First-principles data

Formula & Symmetry & Case & Theory & Remark & Result \\
\hline
CoSi & P2$_{1}$3, No. 198 & isolated 0.44 nm thick (100) slab, thickness: 8 atomic layers, termination on both faces: Co/Si cut 1.32 Å above the next Co/Si layer, temperature: 300 K, current direction: more conductive in-plane <100> & r2SCAN & not checked against measurements; magnetic here, unlike the bulk, perhaps spuriously; functionals differ widely on its moments & width-normalised Sharvin conductance G$_{Sh}$/W 1.52 G₀/nm; ballistic conductance normalised to cross-sectional area 0.269 ×10¹⁵ S/m²; (G$_{bal}$/A)/(G$_{bal}$/A)_bulk 4.10; electrical conductivity normalized to the bulk value for the same constant relaxation time 7.40; ratio of majority-spin to total ballistic conductance 59 % \\
Al & Fm-3m, No. 225 & isolated 0.69 nm thick (111) slab, thickness: 3 atomic layers, top-side adsorbate: ordered N at 7.3 atoms/nm², temperature: 300 K, transport direction: [1-21] & RPBE on rescaled r2SCAN geometries & not checked against measurements & width-normalised Sharvin conductance G$_{Sh}$/W 8.18 G₀/nm; ballistic conductance normalised to cross-sectional area 0.901 ×10¹⁵ S/m²; (G$_{bal}$/A)/(G$_{bal}$/A)_bulk 0.607; electrical conductivity normalized to the bulk value for the same constant relaxation time 0.370; ballistic conductance ratio G/G$_{clean}$ (same crystallographic direction) 0.752 \\
IrAl & Pm-3m, No. 221 & isolated 0.21 nm thick (110) slab, 1 atom thick, at 300 K, current in the [1-10] direction & RPBE on rescaled r2SCAN geometries & not checked against measurements & width-normalised Sharvin conductance G$_{Sh}$/W 3.84 G₀/nm; ballistic conductance normalised to cross-sectional area 1.39 ×10¹⁵ S/m²; (G$_{bal}$/A)/(G$_{bal}$/A)_bulk 4.32; electrical conductivity normalized to the bulk value for the same constant relaxation time 5.18; ratio of majority-spin to total ballistic conductance 46 % \\
Cu & Fm-3m, No. 225 & isolated 0.72 nm thick (100) slab, thickness: 4 atomic layers, top-side adsorbate: ordered F at 7.8 atoms/nm², temperature: 300 K, transport direction: [001] & RPBE on rescaled r2SCAN geometries & not checked against measurements & width-normalised Sharvin conductance G$_{Sh}$/W 5.46 G₀/nm; ballistic conductance normalised to cross-sectional area 0.576 ×10¹⁵ S/m²; (G$_{bal}$/A)/(G$_{bal}$/A)_bulk 0.548; electrical conductivity normalized to the bulk value for the same constant relaxation time 0.362; ballistic conductance ratio G/G$_{clean}$ (same crystallographic direction) 0.554 \\
TiN & Fm-3m, No. 225 & isolated 0.37 nm thick (111) slab, 3-atomic-layer slab, Ti termination on both surfaces, 300 K, current ∥ [10-1] & PBEsol on rescaled r2SCAN geometries & not checked against measurements & width-normalised Sharvin conductance G$_{Sh}$/W 5.86 G₀/nm; ballistic conductance normalised to cross-sectional area 1.25 ×10¹⁵ S/m²; (G$_{bal}$/A)/(G$_{bal}$/A)_bulk 0.983; electrical conductivity normalized to the bulk value for the same constant relaxation time 0.340; percentage of ballistic conductance from the spin channel that dominates transport 50 % \\
CoSi$_{2}$ & Fm-3m, No. 225 & isolated 1.24 nm thick (100) slab, 9 atomic layers thick, Si-terminated top and bottom, top side covered with 7.1 ordered Cl adatoms per nm², current in the [001] direction at 300 K & RPBE on rescaled r2SCAN geometries & not checked against measurements & Sharvin conductance per width G$_{Sh}$/W at a Fermi-level offset of -0.2 eV 12.7 G₀/nm; Sharvin conductance per width G$_{Sh}$/W at a Fermi-level offset of -0.1 eV 12.4 G₀/nm; Sharvin conductance per width G$_{Sh}$/W at a Fermi-level offset of +0.1 eV 11.7 G₀/nm; Sharvin conductance per width G$_{Sh}$/W at a Fermi-level offset of +0.2 eV 10.7 G₀/nm \\
Pt & Fm-3m & free-standing 0.45 nm thick (111) film, 2 atomic layers, 300 K, current along [10-1] & PBEsol & not checked against measurements & Sharvin conductance per width G$_{Sh}$/W at a Fermi-level offset of -0.2 eV 11.7 G₀/nm; Sharvin conductance per width G$_{Sh}$/W at a Fermi-level offset of -0.1 eV 12.3 G₀/nm; Sharvin conductance per width G$_{Sh}$/W at a Fermi-level offset of +0.1 eV 11.6 G₀/nm; Sharvin conductance per width G$_{Sh}$/W at a Fermi-level offset of +0.2 eV 9.34 G₀/nm \\
Mo & Im-3m, No. 229 & isolated 2.9 nm thick (110) slab, thickness: 13 atomic layers, top-side adsorbate: ordered H at 7.1 atoms/nm², temperature: 300 K, transport direction: [001] & PBEsol on rescaled r2SCAN geometries & not checked against measurements & Sharvin conductance per width G$_{Sh}$/W at a Fermi-level offset of -0.2 eV 41.1 G₀/nm; Sharvin conductance per width G$_{Sh}$/W at a Fermi-level offset of -0.1 eV 42.1 G₀/nm; Sharvin conductance per width G$_{Sh}$/W at a Fermi-level offset of +0.1 eV 44.6 G₀/nm; Sharvin conductance per width G$_{Sh}$/W at a Fermi-level offset of +0.2 eV 48.6 G₀/nm \\
WC & P-6m2, No. 187 & isolated 0.51 nm thick (10-10) slab, thickness: 4 atomic layers, surfaces: nonequivalent, top termination: C, temperature: 300 K, current direction: [1-210] & PBEsol + non-self-consistent spin-orbit coupling on rescaled r2SCAN geometries & not checked against measurements; functionals differ widely on its moments; run without spin, though it may be magnetic & Sharvin conductance per width G$_{Sh}$/W at a Fermi-level offset of -0.2 eV 10.9 G₀/nm; Sharvin conductance per width G$_{Sh}$/W at a Fermi-level offset of -0.1 eV 10.4 G₀/nm; Sharvin conductance per width G$_{Sh}$/W at a Fermi-level offset of +0.1 eV 8.68 G₀/nm; Sharvin conductance per width G$_{Sh}$/W at a Fermi-level offset of +0.2 eV 7.92 G₀/nm \\
NiAl & Pm-3m, No. 221 & isolated 0.81 nm thick (110) slab, 4-layer slab at 300 K, current in the [001] direction & PBEsol on rescaled r2SCAN geometries & not checked against measurements & width-normalised Sharvin conductance G$_{Sh}$/W 10.8 G₀/nm; ballistic conductance normalised to cross-sectional area 1.03 ×10¹⁵ S/m²; (G$_{bal}$/A)/(G$_{bal}$/A)_bulk 1.04; electrical conductivity normalized to the bulk value for the same constant relaxation time 0.822 \\
Au & Fm-3m, No. 225 & isolated 0.44 nm thick (110) slab, 3-layer slab at 300 K, current in the [001] direction & r2SCAN & not checked against measurements & Sharvin conductance per width G$_{Sh}$/W at a Fermi-level offset of -0.2 eV 4.77 G₀/nm; Sharvin conductance per width G$_{Sh}$/W at a Fermi-level offset of -0.1 eV 4.91 G₀/nm; Sharvin conductance per width G$_{Sh}$/W at a Fermi-level offset of +0.1 eV 5.14 G₀/nm; Sharvin conductance per width G$_{Sh}$/W at a Fermi-level offset of +0.2 eV 5.20 G₀/nm \\
NbSi$_{2}$ & P6$_{2}$22, No. 180 & isolated 0.66 nm thick (0001) slab, 3-layer slab at 300 K, current in the [10-10] direction & PBEsol on rescaled r2SCAN geometries & not checked against measurements & width-normalised Sharvin conductance G$_{Sh}$/W 5.06 G₀/nm; ballistic conductance normalised to cross-sectional area 0.597 ×10¹⁵ S/m²; (G$_{bal}$/A)/(G$_{bal}$/A)_bulk 1.71; electrical conductivity normalized to the bulk value for the same constant relaxation time 1.48 \\
MoP & P-6m2, No. 187 & isolated 2.39 nm thick (0001) slab, 15-atomic-layer slab, Mo termination on both surfaces, 300 K, current ∥ [1-100] & RPBE on rescaled r2SCAN geometries & not checked against measurements & width-normalised Sharvin conductance G$_{Sh}$/W 19.1 G₀/nm; ballistic conductance normalised to cross-sectional area 0.617 ×10¹⁵ S/m²; (G$_{bal}$/A)/(G$_{bal}$/A)_bulk 1.03; electrical conductivity normalized to the bulk value for the same constant relaxation time 0.683 \\
TiSi$_{2}$ & Fddd, No. 70 & isolated 0.64 nm thick (001) slab, axes a, b, c in increasing length, film of 3 atomic layers with an ordered O adsorbate layer of 5.1 atoms per nm² on top, conduction along [100] at 300 K & r2SCAN & not checked against measurements & Sharvin conductance per width G$_{Sh}$/W at a Fermi-level offset of -0.2 eV 2.82 G₀/nm; Sharvin conductance per width G$_{Sh}$/W at a Fermi-level offset of -0.1 eV 2.56 G₀/nm; Sharvin conductance per width G$_{Sh}$/W at a Fermi-level offset of +0.1 eV 2.88 G₀/nm; Sharvin conductance per width G$_{Sh}$/W at a Fermi-level offset of +0.2 eV 3.63 G₀/nm \\
TaAs & I4$_{1}$md, No. 109 & isolated 0.52 nm thick (100) slab, 3-layer slab at 300 K, current in the [001] direction & PBEsol + non-self-consistent spin-orbit coupling on rescaled r2SCAN geometries & not checked against measurements; very sensitive to the Fermi level & Sharvin conductance per width G$_{Sh}$/W at a Fermi-level offset of -0.2 eV 1.52 G₀/nm; Sharvin conductance per width G$_{Sh}$/W at a Fermi-level offset of -0.1 eV 1.51 G₀/nm; Sharvin conductance per width G$_{Sh}$/W at a Fermi-level offset of +0.1 eV 1.43 G₀/nm; Sharvin conductance per width G$_{Sh}$/W at a Fermi-level offset of +0.2 eV 1.55 G₀/nm \\
CoAl & Pm-3m, No. 221 & isolated 0.8 nm thick (110) slab, thickness: 4 atomic layers, top-side adsorbate: ordered O at 8.9 atoms/nm², temperature: 300 K, transport direction: [1-10] & RPBE on rescaled PBEsol geometries & not checked against measurements & Sharvin conductance per width G$_{Sh}$/W at a Fermi-level offset of -0.2 eV 4.15 G₀/nm; Sharvin conductance per width G$_{Sh}$/W at a Fermi-level offset of -0.1 eV 4.08 G₀/nm; Sharvin conductance per width G$_{Sh}$/W at a Fermi-level offset of +0.1 eV 3.22 G₀/nm; Sharvin conductance per width G$_{Sh}$/W at a Fermi-level offset of +0.2 eV 3.25 G₀/nm \\